| Formula | System | Functional | Remark | tr(ε$_{∞}$)/3 |
|---|---|---|---|---|
| Pca2₁ ZrO$_{2}$ with Al on 3.12% and V on 3.12% of the cation sites | fully relaxed, single Zr$_{30}$AlVO$_{64}$ SQS | r²SCAN | not checked against measurements | 5.07 |
| calcium and molybdenum co-doped HfO$_{2}$, monoclinic P21/c polymorph, 3.12% and 3.12% of cation sites respectively | fully relaxed, single Hf$_{30}$CaMoO$_{64}$ SQS | PBEsol | not checked against measurements | 5.10 |
| Pca2₁ HfO$_{2}$ with La on 3.12% and V on 3.12% of the cation sites | fully relaxed, single Hf$_{30}$LaVO$_{64}$ SQS | r²SCAN+rVV10 | not checked against measurements | 4.85 |
| Hf$_{0.25}$Zr$_{0.75}$O$_{2}$ with the monoclinic P21/c structure, Al acceptors on 12.5% of the cation sublattice, O-site vacancies (3.12%) providing charge compensation | fully relaxed, single Zr$_{21}$Hf$_{7}$Al$_{4}$O$_{62}$ SQS | r²SCAN | not checked against measurements | 4.61 |
| monoclinic (P21/c) ZrO2 with La on 3.12% of the cation sites and H on 1.56% of the anion sites | stress-free, one quasi-random Zr31LaO63H cell | PBEsol | not checked against measurements | 5.31 |
| aluminum and phosphorus co-doped Hf$_{0.5}$Zr$_{0.5}$O$_{2}$, monoclinic P21/c polymorph, 6.25% and 6.25% of cation sites respectively | fully relaxed, single Hf$_{14}$Zr$_{14}$Al$_{2}$P$_{2}$O$_{64}$ SQS | PBEsol | not checked against measurements; a more distorted form of the stress-free monoclinic phase is lower | 4.87 |
| Pca2₁ HfO$_{2}$ with Y on 3.12% and V on 3.12% of the cation sites | fully relaxed, single Hf$_{30}$YVO$_{64}$ SQS | r²SCAN | not checked against measurements | 4.80 |
| polar orthorhombic (Pca21) HfO2 with S on 3.12% of the anion sites | stress-free, Hf32O62S2 cell | PBEsol | not checked against measurements | 5.37 |
| magnesium and tungsten co-doped Hf$_{0.5}$Zr$_{0.5}$O$_{2}$, monoclinic P21/c polymorph, 6.25% and 6.25% of cation sites respectively | fully relaxed, single Hf$_{14}$Zr$_{14}$Mg$_{2}$W$_{2}$O$_{64}$ SQS | r²SCAN+rVV10 | not checked against measurements | 4.81 |
| t-Hf$_{0.5}$Zr$_{0.5}$O$_{2}$ (P42/nmc) with 3.12% N on the anion sites and 1.56% compensating O vacancies (per O site) | ε$_{xx}$ = ε$_{yy}$ = -2% referred to the polar phase's (001) plane, this phase's own lowest-energy orientation, one SQS realization, Hf$_{16}$Zr$_{16}$O$_{61}$N$_{2}$ | r²SCAN | not checked against measurements; the tetragonal cell is distorted, and is tetragonal only on average | 5.00 |
| polar orthorhombic (Pca21) Hf0.5Zr0.5O2 with Al on 12.5% of the cation sites and Mo on 6.25% of the cation sites | stress-free, one quasi-random Hf13Zr13Al4Mo2O64 cell | r²SCAN+rVV10 | not checked against measurements | 4.90 |
| magnesium-doped tetragonal Hf$_{0.75}$Zr$_{0.25}$O$_{2}$ (space group P42/nmc) with Mg on 3.12% of its cation sites and compensating vacancies on 1.56% of its O sites | fully relaxed, single Hf$_{23}$Zr$_{8}$MgO$_{63}$ SQS | r²SCAN+rVV10 | not checked against measurements | 4.79 |
| silicon and cerium co-doped ZrO$_{2}$, monoclinic P21/c polymorph, 3.12% and 3.12% of cation sites respectively | fully relaxed, single Zr$_{30}$SiCeO$_{64}$ SQS | r²SCAN | not checked against measurements | 4.84 |
| Hf$_{0.25}$Zr$_{0.75}$O$_{2}$ with the monoclinic P21/c structure, Ca acceptors on 6.25% of the cation sublattice, O-site vacancies (3.12%) providing charge compensation | fully relaxed, single Zr$_{23}$Hf$_{7}$Ca$_{2}$O$_{62}$ SQS | r²SCAN | not checked against measurements | 4.65 |
| aluminum-doped tetragonal Hf$_{0.75}$Zr$_{0.25}$O$_{2}$ (space group P42/nmc) with Al on 6.25% of its cation sites and compensating vacancies on 1.56% of its O sites | fully relaxed, single Hf$_{23}$Zr$_{7}$Al$_{2}$O$_{63}$ SQS | HSE06 | not checked against measurements; the tetragonal cell is distorted, and is tetragonal only on average; the cell is held, and may deform if free | 4.40 |
| (Ge, Ce)-codoped t-ZrO$_{2}$ (P42/nmc) with dopants on 3.12% and 3.12% of cation sites, respectively | fully relaxed, single Zr$_{30}$GeCeO$_{64}$ SQS | r²SCAN+rVV10 | not checked against measurements | 5.14 |